Simulation summary

We ran HSE06-D3(BJ)//r2SCAN+rVV10 on the reaction O-H* + AlCl3 → O-AlCl2* + HCl at a full inhibitor layer of (dimethylamino)trimethylsilane (bound by SiMe3(NMe2) + H* → SiC3H9* + C2H7N; 2.8 per nm²), less one molecule per cell, on OH-terminated amorphous SiO2 (4.1 OH nm⁻²) (1.45 nm² supercell) (remark: not checked against measurements; one patch of a glass that a learned potential made; the slab has a lower form) and found that its transition-state energy (relative to the separated reactants) is -0.81 eV, its activation barrier (from the adsorbed state) is 0.72 eV, its shift of the transition-state energy by the inhibitor (inhibited less uninhibited surface, each at its best site) is 0.33 eV, its reaction energy (from the separated reactants to the adsorbed products) is -1.34 eV and its reaction energy (from the separated reactants to the separated products) is -0.95 eV.